At the r²SCAN with semicore states level, an In atom (bonded to 6 O at 2.12 to 2.29 Å) in a-InGaZnO4 (low density, 5.24 g/cc) (defect-free quenched configuration #7) (remark: such values missed their lab check, which had only other elements; a learned potential made the glass) shows a quadrupole coupling constant C_Q of ¹¹⁵In of 187 MHz.